AuBa2CuO4 in P4/mmm, tetragonal
functional: r²SCAN
calculated band-gap energy: 0.00 eV

Br6K5Rb in Cm, monoclinic
functional: r²SCAN
calculated band-gap energy: 4.88 eV

S4Se2TiZr2 in Cm, monoclinic, freestanding sheet, thickness 1 layer
functional: HSE03
calculated band-gap energy: 1.05 eV

Al4IrNiRh2(10-10) in R-3m, rhombohedral, d_slab = 6.0 Å
functional: HSE06
calculated band-gap energy: 0.00 eV

HfZr2S6 in P-3m1, (11-20) surface, 7.0 Å film
functional: HSE06
remark: doubtful: the cells may differ in a second way, such as a distortion that only some of them made, so their differences needn't come from the stated change
calculated band-gap energy: 1.85 eV

Bi2GaSbTe6 in Pm, monoclinic, freestanding sheet, 2-layer stack
functional: HSEsol
calculated band-gap energy: 0.39 eV

GeMoO4 in I41md, tetragonal
functional: r²SCAN
calculated band-gap energy: 0.00 eV

AlAu2LaZn(100) in I-4m2, tetragonal, d_slab = 6.3 Å
functional: r²SCAN
calculated band-gap energy: 0.00 eV

trigonal Na3InCl6 in P-31c, (0001) surface, 18.5 Å film
functional: GW (G0W0@PBE)
calculated band-gap energy: 6.86 eV

Ba2As in Fm-3m, (110) surface, 8.2 Å film
functional: r2SCAN+SOC
calculated band-gap energy: 0.00 eV

ordered AlP0.4As0.6(100) in C2, monoclinic, d_slab = 8.8 Å
functional: r2SCAN+D4
calculated band-gap energy: 0.49 eV

BaAlGaO4 in P63
functional: M08-SO
calculated band-gap energy: 7.25 eV

In2NbO8V in I-4, tetragonal
functional: PBEsol
calculated band-gap energy: 1.93 eV

ordered Ga0.75Al0.25N(010) in Cm, monoclinic, d_slab = 4.7 Å
functional: PBE0@PBE
calculated band-gap energy: 3.39 eV
observed: Ga0.75Al0.25N (alloy): optical gap = 4.2 eV (film, nanostructure, 10 K, approximate absorption edge, waveguide layer in GaN quantum dot heterostructure, photoluminescence excitation)

Fe2Pd7(001) in Fmmm, orthorhombic, d_slab = 11.6 Å
functional: HSEsol
calculated band-gap energy: 0.00 eV

AgBiMg, (110) slab, thickness ~12 Å, Hg replacing the outermost Ag atoms
functional: PBEsol
calculated band-gap energy: 0.00 eV